Calculated properties

Compound & Case & Method & Remark & Result \\
\hline
P6_3mc GaN with a substitutional Mg_Ga concentration of 9.2×10²⁰ cm⁻³ (2.08% of Ga sites) & periodic array of neutral dopants, at the undoped r2SCAN lattice, no spin-orbit coupling & r2SCAN meta-GGA & not checked against measurements & valence band maximum relative to the Fermi level in the undoped crystal with the same hole density and a uniform neutralising background 0.133 eV \\
SiGe (F-43m) with B replacing 3.12% of the Si atoms (7.3×10²⁰ cm⁻³) & ordered alloy, periodic array of neutral dopants, at the undoped r2SCAN lattice, no spin-orbit coupling & HSE06 on r²SCAN geometries & not checked against measurements & valence band maximum relative to the Fermi level in the undoped crystal with the same hole density and a uniform neutralising background 0.295 eV \\
SiC (polytype 3C, space group F-43m, dopant B, Si-site dopant occupancy 3.12%, concentration 1.5×10²¹ cm⁻³) & periodic array of neutral dopants, at the undoped r2SCAN lattice, no spin-orbit coupling & r2SCAN meta-GGA & not checked against measurements & valence band maximum relative to the Fermi level in the undoped crystal with the same hole density and a uniform neutralising background 0.158 eV \\
SiGe (F-43m) with In replacing 3.12% of the Si atoms (7.3×10²⁰ cm⁻³) & ordered alloy, periodic array of neutral dopants, at the undoped r2SCAN lattice, no spin-orbit coupling & r2SCAN meta-GGA & not checked against measurements & valence band maximum relative to the Fermi level in the undoped crystal with the same hole density and a uniform neutralising background 0.295 eV \\
P63mc 4H-SiC with 1.56% substitution of Si by Ga (7.6×10²⁰ cm⁻³) & periodic array of neutral dopants, site beside 4 C (hexagonal), at the undoped r2SCAN lattice, site symmetry 3m, no spin-orbit coupling & TASK on r²SCAN geometries & not checked against measurements; another form is close in energy, and other methods may prefer it & energy difference between the valence band edge and the Fermi level (Ev − EF) 0.119 eV; conduction band minimum relative to the Fermi level 3.031 eV \\
InP (F-43m) with Mg replacing 3.7% of the In atoms (7.3×10²⁰ cm⁻³) & periodic array of neutral dopants, at the undoped r2SCAN+rVV10 lattice, no spin-orbit coupling & TASK on r²SCAN geometries & not checked against measurements & E_VBM − EF (pristine host, rigid bands, equal hole concentration) 0.205 eV; DOS(EF) of the pristine host under equivalent rigid-band hole doping 5.5e+21 per eV per cm³ \\
GaAs (F-43m) with Cd replacing 3.12% of the Ga atoms (6.9×10²⁰ cm⁻³) & periodic array of neutral dopants, at the undoped r2SCAN lattice, no spin-orbit coupling & LAK on r²SCAN geometries & not checked against measurements & valence band maximum relative to the Fermi level in the undoped crystal with the same hole density and a uniform neutralising background 0.221 eV \\
arsenic-doped 2H-WSe2 (P63/mmc) at a doping level of 6.7×10²⁰ atoms/cm³ (2.08% Se-site substitution) & bulk layered crystal, periodic array of neutral dopants, at the undoped r2SCAN+rVV10 lattice, no spin-orbit coupling & TASK on r²SCAN+rVV10 geometries & not checked against measurements; the sampled k-points may miss some valleys & energy difference between the valence band edge and the Fermi level (Ev − EF) 0.277 eV; conduction band minimum relative to the Fermi level 1.609 eV \\